compound	symmetry	case	theory	remark	result
SrLa2RuO6	#148	-	PBEsol+DMFT	-	maximum long-time d-shell magnetic moment in the paramagnetic phase 1.736 μ_B; maximum short-time (τ = 0) d-shell moment 2.088 μ_B
CrSeI	#59	nanosheet, 3-layer stack	PBEsol+DMFT	-	maximum long-time d-shell magnetic moment in the paramagnetic phase 3.278 μ_B; maximum short-time (τ = 0) d-shell moment 3.474 μ_B
Ta2NbP3	R32	-	PBEsol+DMFT	-	maximum long-time d-shell magnetic moment in the paramagnetic phase 0.036 μ_B; maximum short-time (τ = 0) d-shell moment 1.712 μ_B; m*/m_band 1.030
IrRhIn2	#225	(1 1 0) slab, 4.5-Å-thick slab	PBEsol+DMFT	-	maximum long-time d-shell magnetic moment in the paramagnetic phase 0.108 μ_B; maximum short-time (τ = 0) d-shell moment 1.163 μ_B; m*/m_band 1.098
Mn2Fe4Ni	#166	-	PBEsol+DMFT	-	maximum long-time d-shell magnetic moment in the paramagnetic phase 0.683 μ_B; maximum short-time (τ = 0) d-shell moment 2.171 μ_B; m*/m_band 1.825
SrCu3O4	P4/mmm	neutral Cu vacancy (site 1 of 2), 32-atom cell	PBEsol+DMFT	-	maximum long-time d-shell magnetic moment in the paramagnetic phase 0.777 μ_B; maximum short-time (τ = 0) d-shell moment 0.924 μ_B
ZrMoGe	#62	(0 0 1) slab, 4.1-Å-thick slab	PBEsol+DMFT	-	maximum long-time d-shell magnetic moment in the paramagnetic phase 0.195 μ_B; maximum short-time (τ = 0) d-shell moment 1.819 μ_B; m*/m_band 1.092
trilayer nickelate La4Ni3O8	-	-	PBEsol+DMFT	-	maximum long-time d-shell magnetic moment in the paramagnetic phase 0.491 μ_B; maximum short-time (τ = 0) d-shell moment 1.062 μ_B
MgMn2F6	#148	(0001) slab, 20.3-Å-thick slab	PBEsol+DMFT	-	maximum long-time d-shell magnetic moment in the paramagnetic phase 4.932 μ_B; maximum short-time (τ = 0) d-shell moment 4.939 μ_B
TiMnS4	#10	nanosheet, 2-layer stack	PBEsol+DMFT	-	maximum long-time d-shell magnetic moment in the paramagnetic phase 2.934 μ_B; maximum short-time (τ = 0) d-shell moment 3.202 μ_B
Pt3Au2	-	(0001) slab, around 12 Å thick, {111} surface in the parent cubic setting, substitutional Ni on the outermost Pt sites	PBEsol+DMFT	-	maximum long-time d-shell magnetic moment in the paramagnetic phase 0.884 μ_B; maximum short-time (τ = 0) d-shell moment 1.042 μ_B
RbMnAs	#129	-	PBEsol+DMFT	doubtful: this method may have relaxed the cell to another structure than the given one	maximum long-time d-shell magnetic moment in the paramagnetic phase 3.331 μ_B; maximum short-time (τ = 0) d-shell moment 3.539 μ_B
TaVN	#156	-	PBEsol+DMFT	-	maximum long-time d-shell magnetic moment in the paramagnetic phase 0.185 μ_B; maximum short-time (τ = 0) d-shell moment 1.815 μ_B; m*/m_band 1.234
TiNi7	#187	point defect V_Ni^{×} (site 1 of 3), simulation box of 24 atoms	PBEsol+DMFT	-	maximum long-time d-shell magnetic moment in the paramagnetic phase 0.260 μ_B; maximum short-time (τ = 0) d-shell moment 1.622 μ_B
FeNiAs	#157	point defect V_Fe^{×}, simulation box of 27 atoms	PBEsol+DMFT	not the ground state	maximum long-time d-shell magnetic moment in the paramagnetic phase 2.042 μ_B; maximum short-time (τ = 0) d-shell moment 2.478 μ_B
Hf2ZrTiN4	#166	(11-20) slab, 4.7-Å-thick slab	PBEsol+DMFT	-	maximum long-time d-shell magnetic moment in the paramagnetic phase 0.147 μ_B; maximum short-time (τ = 0) d-shell moment 1.447 μ_B; m*/m_band 1.048
Ti2Mo5	#166	-	PBEsol+DMFT	-	maximum long-time d-shell magnetic moment in the paramagnetic phase 0.106 μ_B; maximum short-time (τ = 0) d-shell moment 1.761 μ_B; m*/m_band 1.118
CrTi2NbN4	#10	point defect Hf_Nb, substituted fraction x = 1/4	PBEsol+DMFT	-	maximum long-time d-shell magnetic moment in the paramagnetic phase 2.108 μ_B; maximum short-time (τ = 0) d-shell moment 2.557 μ_B
Ti2Mn3Te4	#8	-	PBEsol+DMFT	-	maximum long-time d-shell magnetic moment in the paramagnetic phase 2.981 μ_B; maximum short-time (τ = 0) d-shell moment 3.279 μ_B
BaVSnF6	#1	-	PBEsol+DMFT	-	maximum long-time d-shell magnetic moment in the paramagnetic phase 2.953 μ_B; maximum short-time (τ = 0) d-shell moment 2.996 μ_B
Fe5Al2Si	#69	-	PBEsol+DMFT	-	maximum long-time d-shell magnetic moment in the paramagnetic phase 2.055 μ_B; maximum short-time (τ = 0) d-shell moment 2.421 μ_B
D019 Fe3Ge	#194	point defect Pb_Ge, 16.7% Pb doping	PBEsol+DMFT	-	maximum long-time d-shell magnetic moment in the paramagnetic phase 1.464 μ_B; maximum short-time (τ = 0) d-shell moment 2.169 μ_B
trirutile Cr2WO6	-	point defect W_Cr^{×}, simulation box of 36 atoms	PBEsol+DMFT	not the ground state	maximum long-time d-shell magnetic moment in the paramagnetic phase 2.952 μ_B; maximum short-time (τ = 0) d-shell moment 3.109 μ_B
LaCrS3	#62	(0 0 1) slab, 6.5-Å-thick slab	PBEsol+DMFT	-	maximum long-time d-shell magnetic moment in the paramagnetic phase 3.139 μ_B; maximum short-time (τ = 0) d-shell moment 3.348 μ_B
Sc2CrH6	#225	-	PBEsol+DMFT	-	maximum long-time d-shell magnetic moment in the paramagnetic phase 0.000 μ_B; maximum short-time (τ = 0) d-shell moment 1.624 μ_B
RuPdSi4	R-3m	Al substituting for Si (4-fold site), 25% Al	PBEsol+DMFT	-	maximum long-time d-shell magnetic moment in the paramagnetic phase 0.064 μ_B; maximum short-time (τ = 0) d-shell moment 1.363 μ_B
MnCo2Ni	#123	-	PBEsol+DMFT	-	maximum long-time d-shell magnetic moment in the paramagnetic phase 2.481 μ_B; maximum short-time (τ = 0) d-shell moment 2.984 μ_B
RhAl3	#194	(0001) slab, 3.9-Å-thick slab	PBEsol+DMFT	-	maximum long-time d-shell magnetic moment in the paramagnetic phase 0.095 μ_B; maximum short-time (τ = 0) d-shell moment 1.122 μ_B; m*/m_band 1.036
Ta4MoC4	#87	-	PBEsol+DMFT	-	maximum long-time d-shell magnetic moment in the paramagnetic phase 0.094 μ_B; maximum short-time (τ = 0) d-shell moment 1.736 μ_B; m*/m_band 1.047
NaFeS2O8	C2/m	neutral Fe-on-S antisite, 36-atom cell	PBEsol+DMFT	not the ground state	maximum long-time d-shell magnetic moment in the paramagnetic phase 4.676 μ_B; maximum short-time (τ = 0) d-shell moment 4.709 μ_B
Heusler Co2FeSi	-	point defect Rh_Co, substituted fraction x = 1/16	PBEsol+DMFT	-	maximum long-time d-shell magnetic moment in the paramagnetic phase 2.510 μ_B; maximum short-time (τ = 0) d-shell moment 2.719 μ_B
TiCu2	Fd-3m	Mg substituting for Ti, 1 in 8	PBEsol+DMFT	-	maximum long-time d-shell magnetic moment in the paramagnetic phase 0.912 μ_B; maximum short-time (τ = 0) d-shell moment 1.831 μ_B